Q: What does HSE06 give for In8N5P3 (P3m1)?
A: The E_form is 0.08 eV atom⁻¹.

Q: What does optPBE-vdW give for CuTi2 (Fmmm)?
A: The average DOS within approximately ±0.4 eV of the Fermi level is 0.850 states/eV per atom.

Task: estimate the r2SCAN+D3(BJ)-ATM result for Nb3O10V (Pm).
Answer: E_form -2.71 eV atom⁻¹

Q: What does HISS give for MgRh2NiC (P4/mmm)?
A: The elastic stiffness c33 is 353.2 GPa, the elastic stiffness c44 is 84.72 GPa, the Hill-averaged Poisson ratio is 0.294, the longitudinal wave speed cL in a polycrystal is 6.657 km s⁻¹, the polycrystalline shear wave velocity is 3.593 km s⁻¹ and the Debye temperature from elastic constants is 521.4 K.

Task: estimate the r²SCAN result for CrPt3 (Pm-3m) (on the lattice of CrAu3) (remark: without LO-TO splitting).
Answer: highest-frequency Γ mode without LO–TO splitting 138 cm⁻¹

Task: estimate the HSE06 result for PtSO4 (I-4).
Answer: calculated energy gap 3.47 eV

Q: What does r²SCAN give for CsH2I4Na (I422)?
A: The E_form is -0.88 eV atom⁻¹.

Task: estimate the WC result for Au2CaGa2Sr (P-3m1).
Answer: average DOS within approximately ±0.2 eV of the Fermi level 0.559 states/eV per atom